formula & symmetry & theory & reflectivity for light of wavelength 450 nm [%] & reflectivity for light of wavelength 550 nm [%] & reflectivity for light of wavelength 633 nm [%] & reflectivity for light of wavelength 650 nm [%] \\
\hline
IrTiTe₄ & P2/m & r²SCAN+rVV10 & 42 & 42 & 44 & 43 \\
BiAu₄Y & P6/mmm & r²SCAN & 61 & 73 & 75 & 75 \\
Au₂ScSb & P4/mmm & r²SCAN & 55 & 57 & 57 & 57 \\
In₂AgRh & P4/mmm & r²SCAN & 47 & 55 & 58 & 58 \\
Ba3CaB24 & P4/mmm & r²SCAN & 31 & 32 & 31 & 31 \\
Mo₁₄NbHf & Cmmm & r²SCAN & 59 & 60 & 61 & 61 \\
Sn₆YLa & P4/mmm & r²SCAN & 69 & 72 & 72 & 72 \\
PtFeSc₂ & P4/mmm & r²SCAN & 45 & 49 & 55 & 55 \\
Al₂ZnCa₂ & Immm & r²SCAN & 57 & 63 & 65 & 64 \\
Ti5Zn2Ga5 & C2/m & r²SCAN & 45 & 50 & 52 & 52 \\
Zr₄C₂Sb & Cmcm & r²SCAN & 43 & 41 & 46 & 47 \\
Pt₅TiSi & P4/mmm & r²SCAN & 66 & 58 & 57 & 57 \\